Calculated properties

We ran r2SCAN, averaged at 300 K on CuScS2 in P3m1 and found that its average effective mass of holes is 0.81 m_0. We ran a calculation of effective masses (r2SCAN on HSE06's structure, without spin-orbit coupling) on Li8SnO6 in Cm and found that its average effective mass of holes is 4.20 m_0, its electron density-of-states effective mass is 0.62 m_0, its electron effective mass in the lightest direction is 0.59 m_0, its m*_e along the heaviest axis is 0.66 m_0, its splitting between the lowest and next conduction bands at the conduction band minimum is 3.88 eV and its valence-band DOS effective mass is 5.89 m_0. We ran a calculation of effective masses (r2SCAN on HSE06+D3's structure, without spin-orbit coupling) on SiAsH in Pnma, orthorhombic and found that its average effective mass of holes is 0.97 m_0, its electron density-of-states effective mass is 0.82 m_0, its electron effective mass in the lightest direction is 0.15 m_0, its m*_e along the heaviest axis is 4.35 m_0, its splitting between the lowest and next conduction bands at the conduction band minimum is 0.17 eV and its valence-band DOS effective mass is 1.23 m_0. We ran r2SCAN, averaged at 300 K on the sodium lithium zinc sulfide NaLiZnS₂ in P3m1, trigonal and found that its average effective mass of holes is 1.74 m_0. We ran r2SCAN, averaged at 300 K on K2ZnGeO4 in I-4 and found that its average effective mass of holes is 6.53 m_0. We ran r2SCAN+rVV10, averaged at 300 K on the thallium hafnium tin selenide Tl₂HfSnSe₄ in C2/c, monoclinic and found that its average effective mass of holes is 0.35 m_0. When kyawthuite (BiSbO₄) in C2/c, monoclinic is calculated with a calculation of effective masses (r2SCAN on HSE06's structure, without spin-orbit coupling), the average effective mass of holes is 2.18 m_0, the electron density-of-states effective mass is 1.45 m_0, the electron effective mass in the lightest direction is 0.45 m_0, the m*_e along the heaviest axis is 3.41 m_0, the splitting between the lowest and next conduction bands at the conduction band minimum is 0.74 eV and the valence-band DOS effective mass is 3.85 m_0. We ran r2SCAN+D4, averaged at 300 K on the molybdenum oxide MoO₃ in C222₁, orthorhombic and found that its average effective mass of holes is 3.76 m_0. When the strontium lead sulfide Sr₃PbS₄ in Pm-3m, cubic is calculated with a calculation of effective masses (r2SCAN on HSE06's structure, without spin-orbit coupling), the average effective mass of holes is 0.20 m_0, the electron density-of-states effective mass is 0.794 m_0, the electron effective mass in the lightest direction is 0.241 m_0, the m*_e along the heaviest axis is 0.241 m_0, the splitting between the lowest and next conduction bands at the conduction band minimum is 0.00 eV and the valence-band DOS effective mass is 0.186 m_0. We ran r2SCAN, averaged at 300 K on the lead oxide PbO in P4/nmm, tetragonal and found that its average effective mass of holes is 1.438 m_0. When the cesium yttrium zinc telluride CsYZnTe₃ in Cmcm, orthorhombic is calculated with r2SCAN+rVV10, averaged at 300 K, the average effective mass of holes is 0.46 m_0. When CdCaGe₂N₄ in I-4, tetragonal is calculated with r2SCAN, averaged at 300 K, the average effective mass of holes is 2.08 m_0.